## AgTaCl₆ in R3̄, rhombohedral, (0001)-plane biaxial strain: +1.5%
PET-OMAD-S+D3(BJ) (machine-learned potential) results
strain energy per atom: 1.457 meV atom⁻¹
mean in-plane stress σ_∥ (positive = tensile): 0.646 GPa

## Rh2O3(II)-type In₂O₃, (001)-plane biaxial strain: +1.5%
r2SCAN results
strain energy per atom: 5.155 meV atom⁻¹
mean in-plane stress σ_∥ (positive = tensile): 4.394 GPa

## MgSe in R3m, +3% uniaxial strain along [1-100], other dimensions held
r2SCAN results
strain energy per atom: 5.454 meV atom⁻¹
uniaxial stress (tension positive): 2.190 GPa

## layered LiNbO₂, (112̄0) in-plane biaxial strain of +2.4%, no out-of-plane cell relaxation
PBEsol results
strain energy per atom: 11.54 meV atom⁻¹
mean in-plane stress σ_∥ (positive = tensile): 8.324 GPa